Simulation summary

Crystal; Space group; System; Theory; Remark; Result
orthorhombic arsenic trifluoride (AsF3); Ama2; -; HSEsol; doubtful: the result may owe much to the strain of another method's geometry; "optical reflectance for 589 nm light 4.558 %; index of refraction at 589 nm 1.543; index of refraction at 193 nm 1.882; extinction coefficient κ (λ = 193 nm) 0.000"
trigonal TiAgAl3; P3m1; -; DFT (LDA); -; "optical reflectance for 589 nm light 42.87 %; index of refraction at 589 nm 2.955; extinction coefficient κ (λ = 589 nm) 2.247; index of refraction at 193 nm 0.811; extinction coefficient κ (λ = 193 nm) 2.259"
orthorhombic Sc2MnNi2; Immm; -; DFT-PBEsol; not the ground state; "optical reflectance for 589 nm light 56.54 %; index of refraction at 589 nm 3.155; extinction coefficient κ (λ = 589 nm) 3.432; index of refraction at 193 nm 0.850; extinction coefficient κ (λ = 193 nm) 1.940"
CsCl-type PdIn; -; -; DFT-PBEsol; -; "optical reflectance for 589 nm light 48.54 %; index of refraction at 589 nm 1.774; extinction coefficient κ (λ = 589 nm) 2.469; index of refraction at 193 nm 1.460; extinction coefficient κ (λ = 193 nm) 2.264"
tetragonal K2SiBr6; I4/m; -; HSEsol; -; "optical reflectance for 589 nm light 9.280 %; index of refraction at 589 nm 1.876; extinction coefficient κ (λ = 589 nm) 0.000; index of refraction at 193 nm 2.413; extinction coefficient κ (λ = 193 nm) 0.089"
orthorhombic PbSiCSn; Pmm2; -; mBEEF; -; "optical reflectance for 589 nm light 57.41 %; index of refraction at 589 nm 3.362; extinction coefficient κ (λ = 589 nm) 3.542; index of refraction at 193 nm 1.148; extinction coefficient κ (λ = 193 nm) 1.858"
tetragonal In3Ga2P5; P4/mmm; -; DFT-r2SCAN; -; "optical reflectance for 589 nm light 53.76 %; index of refraction at 193 nm 0.822; extinction coefficient κ (λ = 193 nm) 2.403"
pyrite-type zinc peroxide; -; +1% [110] uniaxial strain; DFT-r2SCAN; -; "optical reflectance for 589 nm light 11.10 %; index of refraction at 589 nm 1.999; extinction coefficient κ (λ = 589 nm) 0.000; index of refraction at 193 nm 2.419; extinction coefficient κ (λ = 193 nm) 0.318"